Crystal; System; Functional; Remark; ⁹¹Zr anisotropic hyperfine coupling constant b (A∥ = a + 2b) [MHz]
monoclinic O₂Zr; N–H complex (N_O–Hᵢ), charge -1, spin 1/2, on the O site with 3 Zr at a mean 2.09 Å, about C1 symmetry, nucleus: Zr with 7 O at 2.03 to 2.28 Å, 3.35 Å from the atom with the most spin; DD-PBE0 on HSE06 geometries; "hardly checked against measurements for such a metal; this charge is never the stable one; the orbital term is left out, and may be large; the isotropic part lacks core polarization"; -1.81